DFT results

orthorhombic Na3Li3TePo2 [Imm2, no. 44]
functional: optB86b-vdW
remark: doubtful: it includes the strain energy of another functional's geometry
mixing energy relative to Na6TePo2 and Li6TePo2 in the Immm structure: 42.62 meV per atom